Within DFT-PBEsol, SrGaH₅ (P2₁) is found to have a ⟨dNN⟩ (Sr site, 11-fold coordination) of 2.571 Å.